Calculated properties

Hf$_{2}$Ir$_{5}$Sn (space group Pbam, no. 55); r2SCAN; volume: 16.1 Å³/atom
CuZn$_{2}$MnSe$_{4}$ (space group I-42m, no. 121); r2SCAN; quadrupole coupling size (Zn): 0.759 MHz; highest NQR line (Zn): 0.228 MHz; field gradient Vzz (Mn): -0.50 ×10²¹ V/m²; field gradient's asymmetry (Mn): 0.00; quadrupole coupling size (Mn): 3.96 MHz; highest NQR line (Mn): 1.19 MHz
Ba$_{2}$GeTe$_{4}$ (space group Ama2, no. 40); r2SCAN+rVV10; mean Bader basin volume (Ba): 29.6 Å³; mean Bader basin volume (Ge): 19.8 Å³; mean Bader basin volume (Te): 47.7 Å³
ScNbS$_{4}$ (space group C2/m, no. 12); r2SCAN+rVV10; interband ε2 (0.5 eV): 4.5; interband ε2 (0.75 eV): 3.2; interband ε2 (1 eV): 3.4; interband ε2 (1.25 eV): 5.6; interband ε2 (1.5 eV): 10; interband ε2 (2 eV): 16
Na$_{2}$MgZrTe$_{4}$ (space group P2/m, no. 10); r2SCAN+rVV10; energy above hull: 12 meV/atom; cohesive energy: 3.60 eV/atom; density: 4.88 g/cm³; formation energy with spin-orbit coupling: -1.084 eV/atom
RuSe (space group P4/nmm, no. 129); r2SCAN+rVV10; formation energy: -0.23 eV/atom
Sr$_{2}$ZnSbO$_{6}$ (space group P2$_{1}$/c, no. 14); r2SCAN; net magnetic moment: 0.10 μB/atom
Cs$_{2}$LiCdBr$_{5}$ (space group Cmc2$_{1}$, no. 36); r2SCAN+rVV10 shifted to the HSE06 gap; refractive index at 589 nm (along a): 1.79; refractive index at 589 nm (along b): 1.80; refractive index at 589 nm (along c): 1.77
La$_{4}$Mg$_{5}$Ge$_{6}$ (space group Cmc2$_{1}$, no. 36); r2SCAN; elastic constant (C44): 41.9 GPa; elastic constant (C55): 47.0 GPa; elastic constant (C66): 53.3 GPa
MgTiSn(PO$_{4}$)$_{3}$ (space group R3c, no. 161); r2SCAN+U; electron density of states mass: 0.54 m_e; effective density of conduction states at 300 K: 9.9e+18 per cm³; distance to the next conduction band of its spin: 0.32 eV; distance to the conduction bottom of the other spin: 0.00 eV; hole mass: 47 m_e; hole density of states mass: 12 m_e
TiP$_{2}$H$_{8}$Br$_{6}$ (space group P-3m1, no. 164); r2SCAN+rVV10; mean electron effective mass: 5.00 m_e
Y$_{2}$AgIn (space group P4/mmm, no. 123); r2SCAN; mean Bader charge (Y): 1.54 e; mean Bader charge (Ag): -1.58 e; mean Bader charge (In): -1.50 e
Ir$_{2}$FeGa (space group Fm-3m, no. 225); r2SCAN; states at the Fermi level per eV per atom of its element (Ir 5d): 0.38; states at the Fermi level per eV per atom of its element (Fe 3d): 1.09; states at the Fermi level per eV per atom of its element (Ga 4s): 0.019; states at the Fermi level per eV per atom of its element (Ga 4p): 0.10
BiGaCl$_{4}$ (space group C2/c, no. 15); r2SCAN shifted to the HSE06 gap + SOC; onset of direct absorption at 1 per μm: 2.82 eV; theoretical onset above band gap: 0.14 eV; onset of direct absorption at 10 per μm: 2.96 eV; direct absorption at 589 nm: 0.00 per μm; efficiency of an ideal solar cell 0.5 μm thick by direct absorption: 6.4 %
LaTiNbO$_{6}$ (space group C2, no. 5); r2SCAN; elastic constant (C46): -8.2 GPa
CsPb$_{2}$MoF$_{8}$ (space group P-1, no. 2); HSE06; theoretical least direct gap: 3.33 eV
YAgZn$_{4}$ (space group P6/mmm, no. 191); r2SCAN; plasma frequency: 5.87 eV; rms Fermi velocity: 7.43 ×10⁵ m/s; resistivity times mean free path: 11.1 ×10⁻¹⁶ Ω m²; lowest plasma frequency: 5.50 eV; highest plasma frequency: 6.05 eV; resistivity times mean free path along best axis: 10.7 ×10⁻¹⁶ Ω m²
Ta$_{3}$NbC (space group C2/m, no. 12); r2SCAN; permittivity at 633 nm (ε1): -1.0; permittivity at 633 nm (ε2): 23
Bi$_{5}$V$_{2}$O$_{12}$ (space group C2, no. 5); r2SCAN+U; hole mass (along b): 2.4 m_e; hole mass (at 7° from c): 31 m_e
AgP$_{15}$ (space group P-1, no. 2); r2SCAN+rVV10; gap slope with pressure: -184 meV/GPa; theoretical gap slope with log volume: 4.11 eV; theoretical least direct gap slope with log volume: 3.41 eV; hydrostatic bulk modulus: 22.3 GPa
Ba2CeBr8 (space group C2/m); r2SCAN+rVV10; nearest neighbours (Ce–Br): 2.78 Å; nearest neighbours (Ba–Br): 3.10 Å
ZnTi(SO$_{4}$)$_{3}$ (space group R3c, no. 161); r2SCAN; electron mass (in the ab plane): 5.2 m_e; electron mass (along c): 4.7 m_e
BaY$_{2}$PdO$_{5}$ (space group P4/mbm, no. 127); r2SCAN shifted to the HSE06 gap; onset of direct absorption at 1 per μm: 4.10 eV; theoretical onset above band gap: 0.20 eV; onset of direct absorption at 10 per μm: 5.01 eV; direct absorption at 589 nm: 0.00 per μm; efficiency of an ideal solar cell 0.5 μm thick by direct absorption: 0.0 %
Sc$_{3}$Ni$_{8}$Ga (space group R3m, no. 160); r2SCAN; mean Bader basin volume (Sc): 10.4 Å³; mean Bader basin volume (Ni): 13.7 Å³; mean Bader basin volume (Ga): 15.1 Å³